First-principles data

## silicon (100)-(2×1) with a single chlorine on each dimer atom, etch step (*Si)2(*SiCl)GeCl + HCl(g) → (*Si)2GeCl2 + *SiHCl (HCl breaking the Ge-Si dimer bond; Ge in place of the reacting Si atom), 1.18 nm^2 surface supercell
rev-vdW-DF2//r2SCAN+rVV10 results
remark: not checked against measurements
reactant adsorption energy before reaction (negative means binding): -0.17 eV
energy change from the separated reactants to the product: 0.32 eV